Computed values

| Formula | Space group | Method | Remark | ΔH_mix relative to BeZn3Te4 (I-42m) and BeZn3S4 (I-42m) [meV per atom] |
|---|---|---|---|---|
| BeZn3Te3S | Cm | MN15 | doubtful: it includes the strain energy of another functional's geometry | 30.64 |